Simulation summary

With r2SCAN on HSE06 geometries, we obtain for the germanium–silicon complex (Ge_Zr–Si_Zr) in monoclinic O2Zr (charge +1, spin 1/2, about C1 symmetry, nucleus: Zr with 7 O at 2.04 to 2.29 Å, 2.19 Å from the atom with the most spin) (remark: the isotropic part lacks core polarization; in a test radical the isotropic part was over 25% off the all-electron value) an axial ⁹¹Zr hyperfine coupling b (A∥ = a + 2b) of -1.01 MHz. Calculations on the carbon–carbon complex (C_O–C_O) in ordered Hf0.5Zr0.5O2 (No. 7) (polar orthorhombic phase, Hf and Zr in alternate (001) planes, charge +1, spin 1/2, on the O site with 2 Hf and 2 Zr at a mean 2.19 Å and the O site with 2 Hf and 2 Zr at a mean 2.19 Å, about C1 symmetry, nucleus: Zr with 6 O at 1.97 to 2.43 Å and 2 C at 2.28 to 2.32 Å, 2.28 Å from the atom with the most spin) with HSE06 hybrid DFT (remark: hardly checked against measurements for such a metal; this charge is never the stable one; the orbital term is left out, and may be large; the isotropic part lacks core polarization) yield an axial ⁹¹Zr hyperfine coupling b (A∥ = a + 2b) of -6.60 MHz.